DFT results

SevenNet-0 (machine-learned potential) predicts that Ca2Mg2OF6 (space group Pmmn) has a V/N of 13.0 Å3/atom. r²SCAN+D3(BJ) predicts that WMo3S8 (space group Cm) has an E_form of -1.04 eV/atom.